First-principles data

Formula	Space group	System	Theory	Remark	Result
full-Heusler FeCo₂Ge	-	-	DFT-PBEsol	-	density of states within about 0.2 eV of the Fermi energy 1.189 states/eV per atom; average Fermi velocity 2.059 10⁵ m/s; spin polarization near the Fermi level -68.16 %; maximum local spin moment 2.792 μB
SrAu4P2	R-3m	-	HISS	-	density of states within about 0.2 eV of the Fermi energy 0.100 states/eV per atom
CaCu2Al	R-3m	-	DFT-PBEsol	-	density of states within about 0.2 eV of the Fermi energy 0.441 states/eV per atom; average Fermi velocity 7.338 10⁵ m/s; G_Hill 34.61 GPa; isotropic Young's modulus in the Voigt–Reuss–Hill (VRH) scheme 87.32 GPa; C11 164.5 GPa; C12 52.99 GPa
tetragonal ZrCdIn₂	P4/mmm	-	DFT-r2SCAN	-	density of states within about 0.2 eV of the Fermi energy 0.295 states/eV per atom
orthorhombic PbZnSnTe₃	Imm2	-	DFT-PBEsol	-	density of states within about 0.2 eV of the Fermi energy 0.213 states/eV per atom
rhombohedral LaCu₂Al	R-3m	-	DFT-PBEsol	-	density of states within about 0.2 eV of the Fermi energy 0.728 states/eV per atom; average Fermi velocity 3.758 10⁵ m/s; G_Hill 30.48 GPa; isotropic Young's modulus in the Voigt–Reuss–Hill (VRH) scheme 81.01 GPa; C11 152.4 GPa; C12 55.36 GPa
trigonal CrGa₂Se₄	P-3m1	at the lattice parameters of CrGa₂S₄	r²SCAN+rVV10	-	density of states within about 0.2 eV of the Fermi energy 0.396 states/eV per atom; spin polarization near the Fermi level 69.61 %; maximum local spin moment 3.406 μB
tetragonal SrAgGaN	P4/nmm	at the lattice parameters of SrCuGaN	HISS+SOC	doubtful	density of states within about 0.2 eV of the Fermi energy 0.192 states/eV per atom
hexagonal Ba₂Zn₃Si	P-6m2	-	AM05	-	density of states within about 0.2 eV of the Fermi energy 0.575 states/eV per atom
NbZr3Ga2	Fmm2	-	DFT-HSE06	doubtful: the average over energy may be far from the value at the Fermi level itself, and can even change the other way	density of states within about 0.2 eV of the Fermi energy 0.606 states/eV per atom
trigonal SrLaAg₂Sb₂	P-3m1	-	DFT-HSE06	-	density of states within about 0.2 eV of the Fermi energy 0.317 states/eV per atom; G_Hill 29.56 GPa; isotropic Young's modulus in the Voigt–Reuss–Hill (VRH) scheme 74.82 GPa; C11 116.6 GPa; C12 41.52 GPa; C13 34.97 GPa
tetragonal Pt₂CdAl	P4/mmm	at the lattice parameters of Pt₂CdZn	DFT-HSE06	-	density of states within about 0.2 eV of the Fermi energy 0.242 states/eV per atom; average Fermi velocity 9.099 10⁵ m/s
orthorhombic Rh₂Sn₃Pb	Fmm2	P = 3 GPa	r²SCAN+SOC	-	density of states within about 0.2 eV of the Fermi energy 0.379 states/eV per atom
cubic NbRh₂Zn	Fm-3m	-	rev-vdW-DF2	-	density of states within about 0.2 eV of the Fermi energy 0.803 states/eV per atom; average Fermi velocity 2.649 10⁵ m/s
hexagonal ScNiZn₄	P-6m2	at the lattice parameters of YNiZn₄	HSE12s	-	density of states within about 0.2 eV of the Fermi energy 0.416 states/eV per atom
tetragonal Hf₂Nb₂Cu	I4/mmm	-	DFT-r2SCAN	-	density of states within about 0.2 eV of the Fermi energy 0.910 states/eV per atom; orientationally averaged unscreened plasma frequency 4.843 eV; Drude plasma frequency for light polarized in the basal plane 5.478 eV; Drude plasma frequency for light polarized along c 3.217 eV; direction-averaged ρλ 9.686 10⁻¹⁶ Ω m²; product of resistivity and electron mean free path in the ab plane 7.639 10⁻¹⁶ Ω m²
Hf5Pd	P4/mmm	-	optB88-vdW	-	density of states within about 0.2 eV of the Fermi energy 1.015 states/eV per atom
tetragonal Ba₂CrO₄	I4/mmm	-	PBEsol+SOC	-	density of states within about 0.2 eV of the Fermi energy 0.441 states/eV per atom; maximum local spin moment 1.842 μB; largest orbital moment magnitude on any atom 0.035 μB
orthorhombic ZnRuGa	Cmcm	-	DFT-PBEsol	-	density of states within about 0.2 eV of the Fermi energy 0.458 states/eV per atom; G_Hill 54.49 GPa; isotropic Young's modulus in the Voigt–Reuss–Hill (VRH) scheme 147.0 GPa; orientationally averaged unscreened plasma frequency 4.021 eV; direction-averaged ρλ 14.70 10⁻¹⁶ Ω m²; Poisson's ratio (Voigt–Reuss–Hill average) 0.349
tetragonal MnFe₂ZnN	P4/mmm	+1% (110) biaxial strain	PBEsol+SOC	-	density of states within about 0.2 eV of the Fermi energy 1.082 states/eV per atom; maximum local spin moment 2.931 μB; largest orbital moment magnitude on any atom 0.068 μB
trigonal BaGd₂O₃	P-3m1	-	AM05+U+SOC	not the ground state	density of states within about 0.2 eV of the Fermi energy 0.342 states/eV per atom; maximum local spin moment 6.867 μB; largest orbital moment magnitude on any atom 0.006 μB
Ca2RuIrGaSi	Pmm2	-	DFT-PBEsol	-	density of states within about 0.2 eV of the Fermi energy 0.316 states/eV per atom; G_Hill 42.05 GPa; isotropic Young's modulus in the Voigt–Reuss–Hill (VRH) scheme 103.8 GPa; Poisson's ratio (Voigt–Reuss–Hill average) 0.235; polycrystalline P-wave velocity 4.335 km/s; speed of sound (shear waves, polycrystal) 2.553 km/s
NiInSn	I4/mmm	on the lattice of NiAuSn	WC	-	density of states within about 0.2 eV of the Fermi energy 0.358 states/eV per atom
orthorhombic HfTa₃N₄	Pmmm	-	DFT-r2SCAN	-	density of states within about 0.2 eV of the Fermi energy 0.384 states/eV per atom